Simulation summary

compound & space group & system & theory & remark & result \\
\hline
cobalt monosilicide & P213 & free-standing 1.75 nm thick (100) film, 32 atomic planes, top and bottom Co/Si-terminated and truncated 1.32 Å above the next Co/Si plane & DFT-r2SCAN & magnetic here, unlike the bulk, perhaps spuriously; functionals differ widely on its moments & density of states at the Fermi level 0.368 states/(eV atom) \\
MoP & P-6m2 & free-standing 1.75 nm thick (0001) film, 11 atomic layers, both faces Mo-terminated, with 5.5 N atoms/nm² adsorbed in an ordered layer on the top face & RPBE on rescaled r2SCAN geometries & - & density of states at the Fermi level (per atom of the conductor) 0.576 states/(eV atom) \\